LuSi (Cmcm): calculated and measured properties

Band gap. Experiment gives 0 eV (metallic, no gap). Calculations give 0.00 eV with LAK, 0.00 eV with HSE06, 0.00 eV with SCAN, 0.00 eV with PBE, 0.00 eV with LDA, 0.00 eV with optB88-vdW, 0.00 eV with HISS, 0.00 eV with r2SCAN, 0.00 eV with PBEsol, 0.00 eV with LDA (VWN), 0.00 eV with r²SCAN+D4, 0.00 eV with MS-B86bl, 0.00 eV with HSE12s+SOC and 0.00 eV with WC.

Density. Experiment gives 8.461 g/cm³ (X-ray). Calculations give 8.5 g/cm³ with r2SCAN, 8.97 g/cm³ with LDA and 8.42 g/cm³ with PBE.

Resistivity at 300 K. Experiment gives 77 μΩ cm (298 K). Calculations give 18.57 μΩ cm with PBEsol and 19.04 μΩ cm with r2SCAN.